Simulation summary

With DFT (r2SCAN), we obtain for GeSn8C (Cm) an electronic density of states near the Fermi level (within about 0.2 eV) of 0.095 states/eV per atom.
Calculations on Pd2Ge3 (P63/mmc) with hybrid DFT (HSE06) yield an electronic density of states near the Fermi level (within about 0.2 eV) of 0.283 states/eV per atom.
With DFT (LDA), we obtain for Ge2CuS3 (P-3m1) an electronic density of states near the Fermi level (within about 0.2 eV) of 0.382 states/eV per atom.
Calculations on Ti5C2N3 (Immm) (-3% biaxial strain in the (001) plane) with DFT (r2SCAN) yield an electronic density of states near the Fermi level (within about 0.2 eV) of 0.336 states/eV per atom, a strain energy of 36.64 meV per atom and a half-trace of the in-plane stress tensor (compression negative) of -20.92 GPa.
Calculations on ScP (P63/mmc) (started as NiAs type) with HSE12s yield an electronic density of states near the Fermi level (within about 0.2 eV) of 0.069 states/eV per atom.
With DFT-PBEsol, we obtain for Cd5Cu (P4/mmm) an electronic density of states near the Fermi level (within about 0.2 eV) of 0.359 states/eV per atom.
With OFR2, we obtain for rock-salt NpTe an electronic density of states near the Fermi level (within about 0.2 eV) of 2.441 states/eV per atom, an average band velocity magnitude at EF of 1.228 10⁵ m/s, a spin polarisation in the vicinity of the Fermi level of 80.37 % and a largest on-site spin moment of 4.103 Bohr magnetons.
With vdW-DF2, we obtain for Au2SnSb (P-6m2) an electronic density of states near the Fermi level (within about 0.2 eV) of 0.479 states/eV per atom.
Calculations on Ca4CdSn2 (R-3m) (on the lattice of Ca4ZnSn2) with MS1 yield an electronic density of states near the Fermi level (within about 0.2 eV) of 0.174 states/eV per atom.
Calculations on Li2AgSb (Amm2) (on the lattice of In2AgSb) with DFT (LDA) yield an electronic density of states near the Fermi level (within about 0.2 eV) of 0.333 states/eV per atom and an average band velocity magnitude at EF of 4.299 10⁵ m/s.
With SCAN, we obtain for TaW2Ga (Ama2) (on the lattice of TaW2Sn) an electronic density of states near the Fermi level (within about 0.2 eV) of 0.391 states/eV per atom.
With DFT-PBEsol, we obtain for In2AlP2As (I4/mmm) an electronic density of states near the Fermi level (within about 0.2 eV) of 0.482 states/eV per atom, a shear modulus (VRH average) of 32.36 GPa, a Hill-averaged Young's modulus of 86.24 GPa, an elastic stiffness coefficient c11 of 137.5 GPa, an elastic stiffness coefficient c12 of 78.20 GPa and an elastic stiffness coefficient c13 of 44.78 GPa.
Calculations on VAu5Ag2 (I4/mmm) with vdW-DF-C09 yield an electronic density of states near the Fermi level (within about 0.2 eV) of 0.692 states/eV per atom, a spin polarisation in the vicinity of the Fermi level of 53.72 % and a largest on-site spin moment of 2.219 Bohr magnetons.
With DFT (LDA), we obtain for CaBe2Ge2-type YIr2Si2 (+2.4% uniaxial strain along [001]) an electronic density of states near the Fermi level (within about 0.2 eV) of 0.544 states/eV per atom.
With r²SCAN+SOC, we obtain for cubic LuCu5 an electronic density of states near the Fermi level (within about 0.2 eV) of 0.527 states/eV per atom.
Calculations on TaV2N3 (R32) with DFT-PBEsol yield an electronic density of states near the Fermi level (within about 0.2 eV) of 0.117 states/eV per atom, a shear modulus (VRH average) of 253.9 GPa, a Hill-averaged Young's modulus of 615.2 GPa, an elastic stiffness coefficient c11 of 640.7 GPa, an elastic stiffness coefficient c12 of 216.7 GPa and an elastic stiffness coefficient c13 of 149.0 GPa.
Calculations on AlB4NP4 (R3m) (at 10 GPa) with HISS yield an electronic density of states near the Fermi level (within about 0.2 eV) of 0.115 states/eV per atom.
With DFT (r2SCAN), we obtain for LiYbAg2Sb2 (P-3m1) (+3% biaxial strain in the (0001) plane, other dimensions held) (remark: doubtful: the average over energy may be far from the value at the Fermi level itself, and can even change the other way) an electronic density of states near the Fermi level (within about 0.2 eV) of 1.195 states/eV per atom.
Calculations on Pd5Au (C2/m) with DFT (r2SCAN) yield an electronic density of states near the Fermi level (within about 0.2 eV) of 1.716 states/eV per atom.
With vdW-DF-cx, we obtain for HfNiSi3 (P2/m) (-0.8% biaxial strain in the (100) plane) an electronic density of states near the Fermi level (within about 0.2 eV) of 0.181 states/eV per atom.
Calculations on Sc4SnGeSe2 (P2/m) with DFT (r2SCAN) yield an electronic density of states near the Fermi level (within about 0.2 eV) of 0.228 states/eV per atom.
With DFT-PBEsol, we obtain for CoN (F-43m) (+1% biaxial strain in the (110) plane) an electronic density of states near the Fermi level (within about 0.2 eV) of 0.723 states/eV per atom, an average band velocity magnitude at EF of 4.941 10⁵ m/s, a strain energy of 1.416 meV per atom and a half-trace of the in-plane stress tensor (compression negative) of 2.800 GPa.
With optPBE-vdW, we obtain for Hf5Se3S (Cm) an electronic density of states near the Fermi level (within about 0.2 eV) of 0.475 states/eV per atom.
With DFT (LDA), we obtain for Pt2Cu4Al (C2/m) an electronic density of states near the Fermi level (within about 0.2 eV) of 0.340 states/eV per atom.
With DFT (r2SCAN), we obtain for ordered Hf0.2Ti0.8N (Immm) (+1% uniaxial strain along [010], other dimensions held) an electronic density of states near the Fermi level (within about 0.2 eV) of 0.405 states/eV per atom, a strain energy of 1.773 meV per atom and a σ_uniaxial (tensile > 0) of 5.695 GPa.
With DFT (LDA), we obtain for Ru2RhAl4 (R-3m) an electronic density of states near the Fermi level (within about 0.2 eV) of 0.412 states/eV per atom.
With DFT (LDA), we obtain for CdGeN2 (R-3m) an electronic density of states near the Fermi level (within about 0.2 eV) of 0.179 states/eV per atom and an average band velocity magnitude at EF of 2.599 10⁵ m/s.
Calculations on Ba2Pd3O5 (Cmmm) (at 20 GPa) with DFT (r2SCAN) yield an electronic density of states near the Fermi level (within about 0.2 eV) of 0.466 states/eV per atom.
Calculations on SrPdFeAl5 (Imm2) with vdW-DF2 yield an electronic density of states near the Fermi level (within about 0.2 eV) of 0.605 states/eV per atom, a spin polarisation in the vicinity of the Fermi level of -29.94 % and a largest on-site spin moment of 1.538 Bohr magnetons.
With DFT (r2SCAN), we obtain for RbIrSbO6 (P312) (on the lattice of RbIrAsO6) an electronic density of states near the Fermi level (within about 0.2 eV) of 0.922 states/eV per atom.
With DFT (r2SCAN), we obtain for Co3PtGe4 (C2/m) an electronic density of states near the Fermi level (within about 0.2 eV) of 0.395 states/eV per atom, a shear modulus (VRH average) of 76.73 GPa, a Hill-averaged Young's modulus of 198.6 GPa, a ν (Hill average) of 0.294, a polycrystalline longitudinal sound velocity of 5.144 km/s and an isotropic aggregate VS of 2.777 km/s.
Calculations on purple plague (AuAl2) (Fm-3m) (+1.5% shear strain between [001] and [110]) with DFT (r2SCAN) yield an electronic density of states near the Fermi level (within about 0.2 eV) of 0.294 states/eV per atom, an average band velocity magnitude at EF of 11.15 10⁵ m/s, a strain energy of 0.512 meV per atom and a tangential stress of 0.698 GPa.